Calculations on interstitial-type O defect near the boundary of non-crystalline Al2O3 on non-crystalline InGa3Zn2O8 (1.2 Å into the amorphous Al2O3 from interface 2, bonded to 1 Ga + 1 O + 1 Zn at charge +2, bonded to 2 Al + 1 Zn at charge -2) with HSE06 (remark: one site in one model; the glass itself may hold the carrier; includes a wider rearrangement of the stack; not converged with the cell's size; this method missed its lab check) yield a 0/-2 trap level above the valence band edge of amorphous InGa3Zn2O8 of 2.17 eV, a depth of the (0/-2) defect level below the conduction band edge of amorphous InGa3Zn2O8 of 0.69 eV, a 0/-2 trap level above the valence band edge of amorphous Al2O3 of 1.82 eV and a depth of the (0/-2) defect level below the conduction band edge of amorphous Al2O3 of 3.62 eV.

With TASK, we obtain for H-decorated O vacancy near the interface of amorphous HfO2 on amorphous InGa3Zn2O8 (within non-crystalline HfO2, 0.2 Å from interface no. 1) (remark: one site in one model; one charge is only metastable; the glass itself may hold the carrier; the passivant doesn't stay bonded at the defect; its depth differs with its charge; the same calculation in HSE06 missed its lab check) a +3/+1 trap level above the valence band edge of amorphous InGa3Zn2O8 of 2.95 eV.